Simulation summary

## MgIn₂Ga₂ [P4/mbm, no. 127], Tl_In defect, substituted fraction x = 1/12
TM results
remark: doubtful: it includes the strain energy of another functional's geometry
ΔE_sub: 0.21 eV

## PtAu₃, (110) film, approx. thickness: 8 Å, orientation: {100} (parent cubic basis), substitution: Cu for outermost Au
PBEsol results
electron work function: 4.79 eV

## Ti₃TaGa₂N₂ [P3m1, no. 156], W_Ti defect (site 2 of 3), substituted fraction x = 1/12
r2SCAN results
lattice parameter a: 2.993 Å
unit cell dimension c: 13.46 Å
⟨d⟩ from the doped site to its 3 NNs: 2.136 Å
change in average atomic volume: -0.283 %

## Pt₄S₃Se₄Te [P1, no. 1], As_S defect (site 2 of 3), substituted fraction x = 1/6
PET-OMat-S+D3(BJ) (machine-learned potential) results
ΔE_sub: 0.23 eV

## ZrPdSi [Pnma, no. 62], neutral Agᵢ defect, supercell size: 24 atoms, reference: pure elements
r2SCAN results
E_form: 6.15 eV

## Ag₃BiTe₄ [C2/m, no. 12], Sb_Te defect (next to 4 Ag and 2 Bi), substituted fraction x = 1/12
HSE06 results
remark: doubtful: it includes the strain energy of another functional's geometry
ΔE_sub: 0.65 eV

## Sc₄RhPd₂Au [R3̄m, no. 166]
r2SCAN results
D(E) averaged from about 0.2 eV below to about 0.2 eV above EF: 0.585 states/eV per atom

## MgLa2Ni3Sb4 [P-4m2], neutral La vacancy, 30-atom cell
MS-B86bl results
D(E) averaged from about 0.4 eV below to about 0.4 eV above EF: 0.419 states/eV per atom

## L12 FePd₃, Au_Pd defect, substituted fraction x = 1/24
LDA results
D(E) averaged from about 0.4 eV below to about 0.4 eV above EF: 1.159 states/eV per atom
spin polarization ratio near the Fermi energy: -55.49 %
largest single-site spin moment (m_max): 3.114 μB

## La₃Rh₇Au₂ [C2/m, no. 12], neutral V_Rh defect (7-fold site), supercell size: 36 atoms, reference: pure elements
r2SCAN results
E_form: 1.39 eV

## Hf₃Te₂ [I4/mmm, no. 139]
HISS results
D(E) averaged from about 0.2 eV below to about 0.2 eV above EF: 0.306 states/eV per atom

## Hf2Te3 [R-3]
MS1 results
D(E) averaged from about 0.4 eV below to about 0.4 eV above EF: 0.462 states/eV per atom